Simulation summary

LiMg4Ru2H13 (P63/mmc, no. 194)
functional: HSE06
calculated band gap Eg: 4.5 eV

SrPb2Br6 (C2/m, no. 12)
functional: HSE06
calculated band gap Eg: 3.9 eV

La2Cu5Al5 (Pmmm)
functional: r2SCAN
calculated band gap Eg: 0.0 eV

Cs3Rb2InCl6 (C2/m, no. 12)
functional: HSE06
calculated band gap Eg: 4.2 eV

La3CuO2S3 (Pnma, no. 62)
functional: HSE06
calculated band gap Eg: 1.8 eV

ordered CsI0.75Br0.25 (Cmmm, no. 65)
functional: HSE06
calculated band gap Eg: 5.0 eV

Co3P6O20 (C2221)
functional: r²SCAN+U
calculated band gap Eg: 0.4 eV

K3AgCr2O8 (P-3m1)
functional: HSE06
calculated band gap Eg: 3.7 eV

Cs3Tl2Br5Cl2 (I4/mmm, no. 139)
functional: HSE06
calculated band gap Eg: 0.0 eV

PdRuF6 (R-3, no. 148)
functional: HSE06
calculated band gap Eg: 2.3 eV

C13H18N2O4S (P-1, no. 2)
functional: HSE06
calculated band gap Eg: 4.8 eV

Rb3Dy2HoS6 (C2/m, no. 12)
functional: HSE06
remark: 4f levels left out
calculated band gap Eg: 3.2 eV

C10H12N2 (Cc)
functional: HSE06
calculated band gap Eg: 3.8 eV

FrH (Pm-3m, no. 221)
functional: HSE06
calculated band gap Eg: 3.3 eV

Pa2Am4O11 (C2, no. 5)
functional: HSE06
calculated band gap Eg: 2.1 eV

Cs3KSb2O5 (Cm)
functional: r²SCAN+rVV10
calculated band gap Eg: 3.2 eV